| compound | space group | theory | N(E) within ~0.4 eV of E_F [states/eV per atom] |
|---|---|---|---|
| Ag3 Ni6 Pd1 Sn2 | P3̄m1, trigonal | PBEsol | 0.783 |